DFT results

K2GdCl5 (Pnma)
functional: r2SCAN+rVV10
rigidity modulus: 14 GPa
elastic modulus: 36 GPa

Ga2Si2O7 (P21/c)
functional: r2SCAN meta-GGA
rigidity modulus: 71 GPa
elastic modulus: 181 GPa

GaSiAs (Imm2, #44)
functional: r2SCAN+rVV10
rigidity modulus: 54 GPa
elastic modulus: 131 GPa

Cu2ZrSc3 (Fd-3m, #227)
functional: r2SCAN+rVV10
rigidity modulus: 45 GPa
elastic modulus: 115 GPa

Pd8Fe3 (I4/mmm, #139)
functional: r2SCAN meta-GGA
rigidity modulus: 64 GPa
elastic modulus: 171 GPa

Rh4La3Ge4 (Immm, #71)
functional: r2SCAN meta-GGA
rigidity modulus: 44 GPa
elastic modulus: 117 GPa

Ga3Dy (Pm-3m, #221)
functional: r2SCAN meta-GGA
rigidity modulus: 41 GPa
elastic modulus: 105 GPa

ScTiO (P4/nmm)
functional: DFT (PBEsol)
rigidity modulus: 86 GPa
elastic modulus: 218 GPa

ZnTi4N3 (P63/mmc)
functional: r2SCAN meta-GGA
rigidity modulus: 125 GPa
elastic modulus: 310 GPa

In2Ca2S5 (Pnma, #62)
functional: r2SCAN meta-GGA
rigidity modulus: 28 GPa
elastic modulus: 72 GPa

Cr2Ca6N6H (R-3, #148)
functional: r2SCAN meta-GGA
rigidity modulus: 68 GPa
elastic modulus: 165 GPa

SnGa5Sb3Te (P1, #1)
functional: r2SCAN+rVV10
rigidity modulus: 31 GPa
elastic modulus: 78 GPa

PdMgSr (Pnma, #62)
functional: r2SCAN meta-GGA
rigidity modulus: 21 GPa
elastic modulus: 55 GPa

CuGePS (R3m, #160)
functional: r2SCAN+rVV10
rigidity modulus: 47 GPa
elastic modulus: 119 GPa

AlMg2CuSe4 (I-42m, #121)
functional: r2SCAN meta-GGA
rigidity modulus: 22 GPa
elastic modulus: 59 GPa

Ti3ScN4 (I4/mmm, #139)
functional: r2SCAN meta-GGA
rigidity modulus: 195 GPa
elastic modulus: 473 GPa